Calculated properties

## monoclinic AgCdCuSe₄Si in Pc, temperature: 300
DFT (r2SCAN) results
c-axis lattice thermal conductivity at room temperature from the Boltzmann transport equation with r2SCAN: 1.13 W/m·K

## BaIn4Se7 in Pc, temperature: 300
r2SCAN+rVV10 results
c-axis lattice thermal conductivity at room temperature from the Boltzmann transport equation with r2SCAN: 0.34 W/m·K

## YAlO3 in Pnma, temperature: 300
DFT (r2SCAN) results
c-axis lattice thermal conductivity at room temperature from the Boltzmann transport equation with r2SCAN: 11.88 W/m·K
experimental value: thermal conductivity 11 W/(m K) (orthorhombic, single crystal, 300 K, undoped)

## cubic ordered ZnTe₀.₁₂₅Se₀.₈₇₅ in F4̄3m
DFT (r2SCAN) results
c-axis lattice thermal conductivity at room temperature from the Boltzmann transport equation with r2SCAN: 13.54 W/m·K

## cadmium tin diphosphide chalcopyrite, temperature: 300
DFT (r2SCAN) results
c-axis lattice thermal conductivity at room temperature from the Boltzmann transport equation with r2SCAN: 17.56 W/m·K
experimental value: thermal conductivity 14 W/(m K) (chalcopyrite, 300 K)

## monoclinic CuGaSSe in Cc, temperature: 300
DFT (r2SCAN) results
c-axis lattice thermal conductivity at room temperature from the Boltzmann transport equation with r2SCAN: 8.56 W/m·K

## orthorhombic As₃Ga₅Se₃ in Pmm2, temperature: 300
DFT (r2SCAN) results
c-axis lattice thermal conductivity at room temperature from the Boltzmann transport equation with r2SCAN: 9.00 W/m·K

## orthorhombic La₂O₅Sr₂ in Cmce
DFT (r2SCAN) results
c-axis lattice thermal conductivity at room temperature from the Boltzmann transport equation with r2SCAN: 2.30 W/m·K

## orthorhombic Al₂GeMgN₄ in Pmn2₁, temperature: 300
DFT (r2SCAN) results
c-axis lattice thermal conductivity at room temperature from the Boltzmann transport equation with r2SCAN: 91.90 W/m·K

## Cd5Te4S in I-4, temperature: 300
DFT (r2SCAN) results
c-axis lattice thermal conductivity at room temperature from the Boltzmann transport equation with r2SCAN: 3.73 W/m·K

## trigonal Ba₄O₉Ta₂ in P321, temperature: 300
DFT (r2SCAN) results
c-axis lattice thermal conductivity at room temperature from the Boltzmann transport equation with r2SCAN: 1.54 W/m·K
increase in κL from natural abundance to isotopically pure at room temperature in r2SCAN: 0.71 %

## monoclinic BeHg₂Te₃ in Cc, temperature: 300
DFT (r2SCAN) results
c-axis lattice thermal conductivity at room temperature from the Boltzmann transport equation with r2SCAN: 0.80 W/m·K

## κ-aluminum(III) oxide, temperature: 300, grain: 20
DFT (r2SCAN) results
c-axis lattice thermal conductivity at room temperature from the Boltzmann transport equation with r2SCAN: 6.56 W/m·K
experimental value: Al2O3 (sapphire, R-3c): thermal conductivity 0.4 W/(cm K) (single crystal, along c, 300 K)

## rhombohedral GaO₆SbSr₂ in R3̄, temperature: 300
DFT (r2SCAN) results
c-axis lattice thermal conductivity at room temperature from the Boltzmann transport equation with r2SCAN: 2.98 W/m·K

## tetragonal SiTe₄Zn₂ in I4̄, temperature: 300
DFT (r2SCAN) results
c-axis lattice thermal conductivity at room temperature from the Boltzmann transport equation with r2SCAN: 4.20 W/m·K

## trigonal Bi₂In₂Se₅ in P3̄m1, temperature: 300
r2SCAN+rVV10 results
c-axis lattice thermal conductivity at room temperature from the Boltzmann transport equation with r2SCAN: 0.48 W/m·K

## tetragonal ordered CdTe₀.₂S₀.₈ in I4̄, temperature: 300
r2SCAN+rVV10 results
c-axis lattice thermal conductivity at room temperature from the Boltzmann transport equation with r2SCAN: 4.13 W/m·K

## tetragonal Ag₂BeSiTe₄ in I4̄2m, temperature: 300
DFT (r2SCAN) results
c-axis lattice thermal conductivity at room temperature from the Boltzmann transport equation with r2SCAN: 1.43 W/m·K

## tetragonal Al₂AsCuSe₂ in I4̄m2, temperature: 300, grain: 1
DFT (r2SCAN) results
c-axis lattice thermal conductivity at room temperature from the Boltzmann transport equation with r2SCAN: 4.58 W/m·K

## tetragonal Li₃S₄V in I4̄2m, temperature: 300, grain: 20
DFT (r2SCAN) results
c-axis lattice thermal conductivity at room temperature from the Boltzmann transport equation with r2SCAN: 4.06 W/m·K

## LaSnO in R-3m, temperature: 300
DFT (r2SCAN) results
c-axis lattice thermal conductivity at room temperature from the Boltzmann transport equation with r2SCAN: 3.86 W/m·K

## In3AsP2 in Imm2, temperature: 300
r2SCAN+rVV10 results
c-axis lattice thermal conductivity at room temperature from the Boltzmann transport equation with r2SCAN: 38.07 W/m·K

## Mg2HgTe3 in Imm2, temperature: 300
r2SCAN+rVV10 results
c-axis lattice thermal conductivity at room temperature from the Boltzmann transport equation with r2SCAN: 1.50 W/m·K

## K2Mg3SiP4 in Ibam, temperature: 300
DFT (r2SCAN) results
c-axis lattice thermal conductivity at room temperature from the Boltzmann transport equation with r2SCAN: 0.92 W/m·K

## rhombohedral In₅NaS₈ in R3̄m, temperature: 300, grain: 50
r2SCAN+rVV10 results
c-axis lattice thermal conductivity at room temperature from the Boltzmann transport equation with r2SCAN: 4.96 W/m·K
fraction of lattice thermal conductivity κL retained in 50 nm grains at room temperature in r2SCAN with van der Waals interactions: 42.4 %

## rhombohedral GaPSZn in R3m, temperature: 300, grain: 20
r2SCAN+rVV10 results
c-axis lattice thermal conductivity at room temperature from the Boltzmann transport equation with r2SCAN: 36.00 W/m·K

## MgCd2Se3 in Cmc21, temperature: 300
r2SCAN+rVV10 results
c-axis lattice thermal conductivity at room temperature from the Boltzmann transport equation with r2SCAN: 4.08 W/m·K

## orthorhombic Ba₂O₇SrTi₂ in Fmm2, temperature: 300
DFT (r2SCAN) results
c-axis lattice thermal conductivity at room temperature from the Boltzmann transport equation with r2SCAN: 4.75 W/m·K

## trigonal Lu₂O₆U in P321, temperature: 300
DFT (r2SCAN) results
c-axis lattice thermal conductivity at room temperature from the Boltzmann transport equation with r2SCAN: 4.32 W/m·K

## SrTiTeO6 in P312, temperature: 300
DFT (r2SCAN) results
c-axis lattice thermal conductivity at room temperature from the Boltzmann transport equation with r2SCAN: 4.18 W/m·K

## Mg3In2S6 in C2/m, temperature: 300, grain: 20
DFT (r2SCAN) results
c-axis lattice thermal conductivity at room temperature from the Boltzmann transport equation with r2SCAN: 2.11 W/m·K

## InAlSeS2 in Cc, temperature: 300
DFT (r2SCAN) results
c-axis lattice thermal conductivity at room temperature from the Boltzmann transport equation with r2SCAN: 4.37 W/m·K